Computed values

formula & space group & system & theory & remark & surface energy σ [J/m2] \\
\hline
BaO8RuV2 & P-3m1, trigonal & (10-10) slab, film thickness 9.5 Å & MACE-MPA-0 (machine-learned potential) & - & 0.92 \\
tetragonal SrPd$_{2}$Si$_{2}$ (strontium palladium silicide) & No. 139 & (100) facet, 6.4 Å slab & HSEsol & doubtful: it includes the strain energy of another functional's geometry & 1.12 \\
tetragonal Rb$_{3}$AuI$_{2}$ (rubidium gold iodide) & No. 139 & (100) facet, 10.2 Å slab & HSE & - & 0.16 \\
monoclinic Sr$_{2}$SiO$_{4}$ (strontium orthosilicate) & No. 11 & (110) facet, 7.7 Å slab & r²SCAN+D3(BJ) & doubtful: it includes the strain energy of another functional's geometry & 1.30 \\
monoclinic Cu$_{2}$HfS$_{3}$ (copper hafnium sulfide) & No. 11 & (010) facet, 5.5 Å slab & r²SCAN+D3(BJ) & - & 0.93 \\
monoclinic Sc$_{2}$Te$_{3}$ (scandium(III) telluride) & No. 11 & (010) facet, 4.1 Å slab & r²SCAN & - & 0.39 \\
MgTl2SiTe4 & I-42m & (100) surface, 16.7 Å film & WC & doubtful: it includes the strain energy of another functional's geometry & 0.18 \\
Mg2Cu & Fddd & (010) surface, 4.5 Å film & r²SCAN & - & 1.06 \\
Ruddlesden-Popper strontium orthotitanate (100) surface & - & 5.8 Å slab & r²SCAN & - & 1.23 \\
CdZn4Te5 & I-4 & (100) surface, 9.7 Å film & HSE & - & 0.53 \\
orthorhombic TiV$_{2}$WN$_{2}$ (titanium vanadium tungsten nitride) & No. 44 & (100) facet, 5.9 Å slab & HSE & doubtful: it includes the strain energy of another functional's geometry & 2.19 \\
tetragonal Hf$_{3}$ZrC$_{4}$ (hafnium zirconium carbide) & No. 123 & (110) facet, 6.9 Å slab & SevenNet-l3i5 (machine-learned potential) & - & 1.96 \\
orthorhombic Zr$_{3}$CP (100) surface & No. 63 & 6.9 Å slab & GGA-PBEsol & - & 2.68 \\
TiAl2 & I41/amd & (001) surface, 12.1 Å film & r²SCAN & - & 1.73 \\
Zr6AlAs2 & P-62m & (10-10) surface, 6.3 Å film & GGA-PBEsol & - & 1.84 \\
WRu3 & I4/mmm & (100) surface, 9.5 Å film & GGA-PBEsol & - & 3.50 \\